DFT results

We ran HSE06+D3 on triclinic C$_{18}$H$_{14}$O$_{2}$Se$_{2}$ (P$\bar{1}$, #2) (+3% (001) biaxial strain) and found that its computed direct band gap is 1.714 eV, its energy difference ΔE with respect to the unstrained lattice is 0.369 meV atom⁻¹ and its average of the two in-plane principal stresses (tension taken as positive) is 0.290 GPa. We ran rVV10 on monoclinic C$_{10}$H$_{10}$Br$_{6}$IN$_{2}$P (C2/m, #12) and found that its cell volume per atom is 16 A^3/atom. When ScTa5 (Cmmm) (at 1 GPa) is calculated with optB88-vdW, the cell volume per atom is 19 A^3/atom. We ran PBEsol+D3(BJ) on P2Se3 (P-3m1) (remark: without LO-TO splitting) and found that its maximum zone-center phonon frequency (no LO-TO splitting) is 388 cm⁻¹. When tetragonal Fe$_{4}$CoPdMn$_{2}$ (I4/mmm, #139) is calculated with PET-OMat-S (machine-learned potential), the ΔE$_{f}$ is 0.1 eV atom⁻¹. When rhombohedral CoNiGeSi$_{3}$ (R3m, #160) is calculated with DFT-r2SCAN, the cell volume per atom is 13 A^3/atom. When monoclinic Mg$_{2}$CdI$_{6}$ (C2/m, #12) (at a pressure of 2 GPa) is calculated with rMS-RPBEl, the computed band gap is 2.7 eV. We ran DFT-PBEsol on orthorhombic Mn$_{3}$B$_{4}$ (Immm, #71) (-1.6% (100) biaxial strain) and found that its longest B–X distance (X = first-shell neighbor) is 1.737 Å and its lattice strain Δd/d$_{0}$ of the (100) planes is 1.374 %.